{"compound": "hydroxylated wurtzite ZnO(0001) with a bridging OH density of 5.6 × 10¹⁴ cm⁻²", "system": "surface O atom (bonded to Zn, and to Ta of the adsorbate; accepting an H bond from O; 0.6 Å above the adsorbate-free surface's top heavy atom) beside reacted TaCl5 (split into Cl4Ta (on O and Zn) and Cl (on Zn)), 0.92 nm⁻² coverage", "method": "r²SCAN ΔSCF on r²SCAN+rVV10 geometries", "remark": "its lab check passed, but had no case like this; the slab has an unscreened polarization field; other products may be lower", "final-state (screening) part of the O 1s shift (relative to the substrate's own line) [eV]": 0.12}